Calculated properties

Formula & Space group & Theory & Remark & Result \\
\hline
ordered LaNiAs$_{0.5}$Sb$_{0.25}$P$_{0.25}$ & Imm2, #44 & vdW-DF2 & - & computed band-gap energy 0.00 eV \\
Ni$_{4}$Ru$_{3}$Co & P4/mmm, #123 & DFT-r2SCAN & doubtful: the cell isn't fully relaxed & ΔH$_{f}$ 0.16 eV per atom \\